transition-state theory on r2SCAN+rVV10 gives the etch step (*Si)3SiH + H2O(g) → (*Si)2SiH(OH) + *SiH (H2O breaking the Si-Si back bond) on Si(111), with one H on each top Si atom (1.15 nm² cell) (remark: this method missed its lab check on barriers) a log10 of the rate of crossing the barrier in s⁻¹ (from the gas at 1 Torr, per free site, 25 °C) of -24.4, a log10 of the rate of crossing the barrier in s⁻¹ (from the gas at 1 Torr, per free site, 250 °C) of -12.9 and a log10 of the rate of crossing the barrier in s⁻¹ (from the gas at 1 Torr, per free site, 600 °C) of -6.6.